DFT results

PbMg$_{2}$F$_{6}$ (Fm$\bar{3}$m); HSE06 hybrid DFT; V/N: 14 Å³/atom
NbBr$_{4}$ (C2/m); r²SCAN+D4; crystallographic density D$_{x}$: 4.63 g/cm³; decomposition energy ΔE$_{d}$ (compound minus competing phases): -12 meV atom⁻¹ [measured: NbBr4 (orthorhombic): density 4.86 g/cm³ (X-ray density)]
CaZrBi (P4/nmm); r2SCAN meta-GGA; ΔE$_{f}$: -0.7 eV/atom
Na$_{3}$BO$_{3}$ (P2$_{1}$/c); r2SCAN meta-GGA; computed band-gap energy: 3.7 eV
LiV$_{2}$O$_{4}$ (Cm); r²SCAN+U; degree of spin polarisation of a current flowing in the best direction: 0.0 %; largest altermagnetic splitting between spin-up and spin-down bands: 0.00 eV; average altermagnetic (AM) splitting of opposite-spin bands: 0.000 eV; stabilization energy of the best altermagnetic state over the best non-altermagnetic state: -86.7 meV per magnetic atom
HSi$_{2}$O$_{3}$Br (P1); rev-vdW-DF2; V/N: 18 Å³/atom
Rb$_{2}$MgBr$_{4}$ (I4/mmm); HSE06 hybrid DFT; computed band-gap energy: 4.9 eV
SrGa2Se4 (Cccm); HSEsol; ΔE$_{f}$: -1.2 eV/atom
MnB$_{2}$S$_{4}$ (I$\bar{4}$); r2SCAN meta-GGA; magnetization M: 0.0 Bohr magnetons per atom
Hg$_{4}$SF$_{2}$ (Fmm2); r²SCAN+D4; V/N: 21 Å³/atom
SrCa$_{2}$Br$_{6}$ (P321); r²SCAN+rVV10; V/N: 33 Å³/atom
K$_{2}$NaZn$_{3}$P$_{3}$ (P$\bar{6}$m2); HSE06 hybrid DFT; computed band-gap energy: 1.5 eV